r²SCAN+rVV10 run on Ti-doped monoclinic HfO₂ (P21/c) with 12.5% of cation sites substituted, εxx = εyy = +2% referred to the polar phase's (001) plane, this phase's own lowest-energy orientation, one SQS realization, Hf₂₈Ti₄O₆₄ (remark: not checked against measurements) finished: ΔE vs. polar Pca21 film = -74.7 meV per formula unit